Computed values

With r2SCAN molecular dynamics, we obtain for the O knock-on in cubic MgO in Fm-3m, No. 225 (bonded to 6 Mg, 184-atom cell at 0 K, kicked along [0.63 1 -0.58], 40° from pointing at a bonded neighbour, on a line that passes 0.9 Å from the Mg atom 3.5 Å ahead, one trajectory after a recoil of 81 eV) a time of the highest potential energy of 66.7 fs, a distance of the struck atom from its site (at the highest potential energy) of 5.75 Å, a closest Mg-Mg approach in the cell of 1.32 Å, a closest Mg-O approach in the cell of 1.05 Å and a closest O-O approach in the cell of 1.25 Å.